Calculations on TiCo (space group Pm-3m) (-1.2% uniaxial strain along [111]) with LDA (VWN) yield a DOS within ~0.2 eV of E_F of 1.343 states/eV per atom, an average electron speed at the Fermi level of 3.297 10⁵ m/s and a maximum site-projected spin moment of 0.000 Bohr magnetons.
Calculations on SnHfS2Se2 (space group P2/m) with r2SCAN+rVV10 yield a DOS within ~0.2 eV of E_F of 0.096 states/eV per atom.